Calculated properties

r2SCAN+D4 run on SrCuSF [P4/nmm], (100) surface, 9.7 Å film finished: ionization energy = 3.7 eV
r2SCAN+D3(BJ)-ATM run on (11-20)-oriented CdIn4Sb4S surface [R3m, #160], 6.8 Å film finished: ionization energy = 4.9 eV
r2SCAN+rVV10 run on FePd2O6, neutral Pd_Fe center in a sheet, 36-atom cell (remark: doubtful: the cells may differ in a second way, such as a distortion that only some of them made, so their differences needn't come from the stated change) finished: ionization energy = 7.4 eV
DFT (PBEsol) run on (10-10)-oriented wurtzite BP surface [P6_3mc, #186], 13.8 Å film finished: ionization energy = 4.9 eV